DFT results

| crystal | symmetry | method | remark | result |
|---|---|---|---|---|
| Na4CrSO8 | Amm2 | GGA-PBEsol | - | m_h* (harmonic average over directions) 3.889 m_0; frequency of the highest optical mode at Γ in the computed cell 1100 cm⁻¹; mixing energy relative to Na2CrO4 and Na2SO4 in the Cmcm structure 2.633 meV atom⁻¹ |
| CdZn3O4 | Pm | GGA-PBEsol | doubtful: the gap is so narrow that the bands may be inverted | m_h* (harmonic average over directions) 0.201 m_0 |